First-principles data

Within SevenNet-l3i5+D3(BJ) (machine-learned potential), Ba₂CaB₂Se₄S₂ (space group P1̄, no. 2) is found to have a bulk elastic modulus of 35 GPa.